Calculated properties

crystal; system; theory; remark; energy of substitution [eV]
B2 NiAl; substitutional W on the Ni site, substituted fraction x = 1/16; optB88-vdW; doubtful: it includes the strain energy of another functional's geometry; 2.3